Simulation summary

formula, space group, functional, result
Bi₂K, No. 227, optB88-vdW, volume 37.4 Å³/atom
ordered Hf₀.₅Ti₀.₅B₂, No. 47, PBEsol, bulk modulus 263 GPa